V12AsP6 in P-6, no. 174 / DFT-PBE / maximum atom-resolved spin moment 0.000 Bohr magnetons